First-principles data

aminated monoclinic HfO2(001) slab with 3.8 NH2 and 3.8 OH per nm², both in bridge sites, Xe atom (no bond to the surface) of reacted XeF2 (split into Xe (with no bond to the surface) and 2 × F (on Hf)), adsorbed at a surface density of 0.95 × 10¹⁴ per cm² by r2SCAN ΔSCF on r2SCAN+rVV10 geometries (remark: its lab check passed, but had no case like this; the surface is metastable, as it has a lower form; other products may be lower) → core-level Xe 3d5/2 binding energy (from the vacuum level of the adsorbate-free surface, calibrated to one measured line) 674.96 eV